First-principles data

Calculations on YVO4 in I41/amd with DFT (LDA) yield a hole mass (harmonic mean over directions) of 4.118 m_e.
With DFT-PBEsol, we obtain for CO2 in C2 (remark: doubtful) a hole mass (harmonic mean over directions) of 3.315 m_e.
With AM05, we obtain for Pb6S5Te in No. 12 (remark: doubtful) a hole mass (harmonic mean over directions) of 0.133 m_e.
Calculations on Cs2AgAuCl4F2 in Fmmm with AM05 yield a hole mass (harmonic mean over directions) of 0.721 m_e.
Calculations on a sheet of GeGaSbSe in No. 156 (thickness of 2 layers) with optB86b-vdW yield a hole mass (harmonic mean over directions) of 0.145 m_e.
With DFT-r2SCAN, we obtain for TaV5N10 in No. 8 (remark: doubtful) a hole mass (harmonic mean over directions) of 0.868 m_e.
With DFT-r2SCAN, we obtain for RbAgHgTe2 in No. 12 a hole mass (harmonic mean over directions) of 0.227 m_e.
Calculations on Cs2GeBr3Cl2I in No. 8 with DFT-PBEsol yield a hole mass (harmonic mean over directions) of 0.745 m_e, a shear modulus (Hill average) of 6.11 GPa, a Young's modulus (Hill average) of 15.48 GPa, a highest zone-centre vibration of the computed cell of 290.1 cm⁻¹, an energy of mixing from Cs2GeCl5I and Cs2GeBr5I in the I4mm structure of 2.476 meV/atom and a Poisson's ratio (Hill average) of 0.267.
With DFT-r2SCAN, we obtain for Cs2Ga2P2O in C2/m a hole mass (harmonic mean over directions) of 1.716 m_e, a shear modulus (Hill average) of 23.16 GPa, a Young's modulus (Hill average) of 56.70 GPa, a Poisson's ratio (Hill average) of 0.224, a longitudinal speed of sound in a polycrystal of 3.779 km/s and a transverse speed of sound in a polycrystal of 2.253 km/s.
Calculations on Mg6Te5Se in No. 12 with HSE12 (remark: doubtful) yield a hole mass (harmonic mean over directions) of 0.525 m_e.
With rVV10, we obtain for InGaSSe in P3m1 (remark: doubtful: the gap is so narrow that the bands may be inverted) a hole mass (harmonic mean over directions) of 0.236 m_e.
With vdW-DF3-opt1, we obtain for a sheet of ZrS2 in R-3m (1 layer) a hole mass (harmonic mean over directions) of 0.249 m_e.
With HSE06+D3(BJ), we obtain for Cu2HfSe3 in No. 11 (remark: doubtful) a hole mass (harmonic mean over directions) of 0.730 m_e.
Calculations on BaAgAsTe3 in No. 11 with DFT-r2SCAN (remark: doubtful: the gap is so narrow that the bands may be inverted) yield a hole mass (harmonic mean over directions) of 0.552 m_e.
Calculations on Rb2NaP in No. 194 with BLYP (remark: doubtful: the gap is so narrow that the bands may be inverted) yield a hole mass (harmonic mean over directions) of 0.990 m_e.
With SCAN, we obtain for LiMnCl3 in No. 148 (remark: doubtful) a hole mass (harmonic mean over directions) of 2.453 m_e.
With DFT-PBEsol, we obtain for Fr2TeS2 in No. 36 (remark: doubtful) a hole mass (harmonic mean over directions) of 2.104 m_e.
With DFT-r2SCAN, we obtain for BaHSeBr in No. 36 a hole mass (harmonic mean over directions) of 1.683 m_e.
With optB88-vdW, we obtain for Mg3HfTi2N6 in No. 12 a hole mass (harmonic mean over directions) of 0.428 m_e.
Calculations on CsRbH2Br2Cl2 in C2 with vdW-DF-cx (remark: doubtful) yield a hole mass (harmonic mean over directions) of 1.394 m_e.
With rVV10, we obtain for TeAsCl in No. 156 a hole mass (harmonic mean over directions) of 0.676 m_e, a shear modulus (Hill average) of 20.17 GPa, a Young's modulus (Hill average) of 50.97 GPa, an elastic constant C11 of 78.42 GPa and an elastic constant C12 of 20.91 GPa.
Calculations on Rb4Mg4BiAs3 in No. 107 with DFT-r2SCAN yield a hole mass (harmonic mean over directions) of 0.588 m_e and an energy of mixing from RbMgAs and RbMgBi in the P4/nmm structure of 16.85 meV/atom.
With DFT-r2SCAN, we obtain for MgAg2TiS4 in No. 82 a hole mass (harmonic mean over directions) of 1.121 m_e, a shear modulus (Hill average) of 12.80 GPa, a Young's modulus (Hill average) of 35.88 GPa, an elastic constant C11 of 74.41 GPa, an elastic constant C12 of 54.49 GPa and an elastic constant C13 of 54.73 GPa.
Calculations on BaAgCuS2 in No. 67 with r2SCAN+SOC yield a hole mass (harmonic mean over directions) of 0.694 m_e.